| Formula | Symmetry | System | Method | Remark | Energy of formation [eV] |
|---|---|---|---|---|---|
| Zr$_{4}$HfC$_{2}$N$_{3}$ | Cm | neutral zirconium vacancy defect (VZr) (site 1 of 4), vs. pure elements, 30 atoms/cell | r2SCAN | doubtful: it includes the strain energy of another functional's geometry | 5.16 |
| rock-salt HfN | - | neutral carbon interstitial ($\mathrm{C_{i}}$), Hf-rich case, periodic cell with 32 atoms | PET-OMat-S (machine-learned potential) | - | 4.20 |
| TaK$_{3}$O$_{8}$ | I-42m | neutral oxygen vacancy defect (VO) (5-fold site), vs. pure elements, 24 atoms/cell | MACE-MPA-0 (machine-learned potential) | - | 0.06 |
| hexagonal ReB$_{2}$ | - | neutral rhenium vacancy defect (VRe), Re-rich case, periodic cell with 24 atoms | MACE-MPA-0 (machine-learned potential) | - | 4.57 |
| Ir$_{2}$ReNbTi$_{4}$ | R-3m | neutral rhenium vacancy defect (VRe), vs. pure elements, 32 atoms/cell | LDA | - | 1.96 |
| Cd$_{4}$CsAs$_{3}$ | R-3m | neutral cesium vacancy defect (VCs), vs. pure elements, 32 atoms/cell | SevenNet-0 (machine-learned potential) | - | 1.58 |
| GaAl3As4 | Pm | neutral As vacancy (site 7 of 8), 32-atom cell, from the pure elements | PBE | - | 3.77 |
| TiTa2Nb2N5 | I4/mmm | neutral Ta vacancy, 50-atom cell, from the pure elements | PBEsol | - | -0.07 |
| Pb2SnSe3 | P-3m1 | neutral Pb vacancy, 24-atom cell, from the pure elements | PET-OMat-S (machine-learned potential) | - | 1.35 |
| SnPtTeSSe2 | - | neutral Se-on-Pt antisite in a sheet, 36-atom cell, from the pure elements | PET-OMat-S (machine-learned potential) | - | 1.97 |
| Ga4AlAs2Sb3 | R3m | neutral Al-on-Sb antisite (site 3 of 3), 30-atom cell, from the pure elements | PBE | - | 1.49 |
| CsCl-type CsI | - | neutral native iodine interstitial ($\mathrm{I_{i}}$), Cs-rich case, periodic cell with 32 atoms | PBE | - | 4.23 |
| cubic Laves phase Al$_{2}$Y | - | neutral oxygen interstitial ($\mathrm{O_{i}}$), Y-rich case, periodic cell with 48 atoms | r2SCAN | - | -3.79 |
| Mn$_{2}$Mg$_{2}$N | P4/mmm | neutral magnesium vacancy defect (VMg), vs. pure elements, 30 atoms/cell | PBE | not the ground state; doubtful | 0.51 |
| AlGa$_{2}$InO$_{6}$ | Cm | neutral oxygen vacancy defect (VO) (next to 2 Ga and 1 In), vs. pure elements, 30 atoms/cell | MACE-MPA-0 (machine-learned potential) | - | 3.42 |
| AlScN$_{2}$ | C2/m | neutral scandium vacancy defect (VSc), +1% biaxial strain in the (11-20) plane (cubic {110}), 36-atom supercell, referenced to the pure elements | PBE | - | 8.22 |